With r²SCAN+rVV10, we obtain for the reaction Si-Si + NH3 → Si-NH2 + H-Si of one molecule with one Si-Si bond in hydrogenated amorphous silicon carbide (SiC:H) with 42% H (modelled as Si40C44H60) (at one 2.31 Å bond picked as typical, with the attacked Si bonded to 1 H, 2 C and 1 Si, and the leaving Si to 2 C and 2 Si at angles of 103°, 113° and 114° to the bond, with the molecule beside it, before it reacts) (remark: the glass is a bond-switching model) an interatomic distance between the attacked and leaving silicon atoms of 2.31 Å, a r(Si_attacked–N_molecule) of 3.36 Å, a distance d(N–H) between the molecule's N and the H being transferred of 1.02 Å and an internuclear distance r from the migrating H to the leaving-group Si of 3.98 Å.
Calculations on the reaction Si-Si + HF → Si-F + H-Si of one molecule with one Si-Si bond in hydrogenated amorphous silicon (a-Si:H) containing 10% hydrogen (H12Si108 supercell) (at one 2.49 Å bond picked for a low transition state, with the attacked Si bonded to 4 Si, and the leaving Si to 4 Si at angles of 82°, 111° and 132° to the bond, in the product) with r²SCAN+rVV10 (remark: a learned potential made the glass) yield an interatomic distance between the attacked and leaving silicon atoms of 3.81 Å, a r(Si_attacked–F_molecule) of 1.65 Å, a distance d(F–H) between the molecule's F and the H being transferred of 4.59 Å and an internuclear distance r from the migrating H to the leaving-group Si of 1.51 Å.
With r²SCAN+rVV10, we obtain for the reaction Si-Si + HF → Si-F + H-Si of one molecule with one Si-Si bond in amorphous hydrogenated silicon-rich nitride (SiN:H) with 13 atomic percent hydrogen (simulation cell Si52N56H16) (at one 2.56 Å bond picked for a low transition state, with the attacked Si bonded to 1 H, 2 N and 1 Si, and the leaving Si to 1 N and 3 Si at angles of 89°, 118° and 126° to the bond, in the product) (remark: the glass is a bond-switching model) an interatomic distance between the attacked and leaving silicon atoms of 3.59 Å, a r(Si_attacked–F_molecule) of 1.61 Å, a distance d(F–H) between the molecule's F and the H being transferred of 2.12 Å and an internuclear distance r from the migrating H to the leaving-group Si of 1.48 Å.